First-principles data

Task: estimate the r²SCAN result for the rubidium manganese iodide RbMn$_{2}$I$_{5}$ in C2.
Answer: formation energy from the elements -1.03 eV per atom

Q: What does r²SCAN+rVV10 give for the nickel zirconium sulfide NiZr$_{2}$S$_{4}$ in R$\bar{3}$m?
A: The ρ is 4.28 g cm⁻³, the E$_{compound}$ − E$_{competing}$ phases is 81 meV/atom, the cohesive energy is 5.67 eV per atom and the density of states at the Fermi level is 0.08 per eV per atom.